First-principles data

Within r²SCAN, the Ru(0001)/S/Ru(0001) sandwich (hcp Ru, 3.5 S atoms per nm²) (stack given from the bottom upwards, close-packed rows aligned) (remark: an idealized interface) is found to have a Bader net charge per nm² of interface, S of -2.1 e/nm².